| formula | system | method | remark | result |
|---|---|---|---|---|
| CH2CHCHCH2* + O* -> CH2CHCCH2* + OH* on Mo (110) | - | harmonic transition-state theory on optB88-vdW//rev-vdW-DF2 | the same calculation in rev-vdW-DF2 missed its lab check on barriers | log10 of the forward rate constant in s⁻¹ (200 °C, per site at unit coverages) -1.1; log10 of the forward rate constant in s⁻¹ (300 °C, per site at unit coverages) 1.4; log10 of the forward rate constant in s⁻¹ (400 °C, per site at unit coverages) 3.2; log10 of the backward rate constant in s⁻¹ (300 °C, per site at unit coverages) 6.3 |
| reaction Ru(chd)(CO)* → Ru(CO)* + chd* on Ru(10-11) | chd: 1,3-cyclohexadiene | harmonic transition-state theory on rev-vdW-DF2 | this method missed its lab check on barriers; close to its periodic image, so may depend on the cell's size; the barrier may be too low, as DFT didn't follow the whole path; DFT didn't follow the whole path | log10 of the forward rate constant in s⁻¹ (200 °C) -1.1; log10 of the forward rate constant in s⁻¹ (300 °C) 1.3; log10 of the forward rate constant in s⁻¹ (400 °C) 3.1; log10 of the backward rate constant in s⁻¹ (300 °C, per site at unit coverages) 1.8 |